Simulation summary

intermetallic Nb₆MoRu [#139], (116) facet by r²SCAN+rVV10 => surface energy 3.04 J/m2
Nb₂NiSi₂ (niobium nickel silicide) [#127], (111) facet, treated as non-magnetic by DFT-r2SCAN => surface energy 2.14 J/m2
stannite Cu₂HgSiTe₄, (001) facet by r²SCAN+rVV10 (remark: may be polar) => surface energy 0.92 J/m2
intermetallic LaCu₄Al [#65], (110) facet by DFT-r2SCAN => surface energy 1.27 J/m2
Er5Ge3C [P63/mcm], (10-12) surface by DFT-r2SCAN => surface energy 1.15 J/m2
ScFe3Si2 [Pmmn], (001) surface by DFT-r2SCAN => surface energy 2.05 J/m2
TbFe₂Ge₂ (terbium iron germanide) [#139], (105) facet by DFT-r2SCAN => surface energy 1.46 J/m2
imiterite (Ag₂HgS₂), (021) facet by r²SCAN+rVV10 => surface energy 0.52 J/m2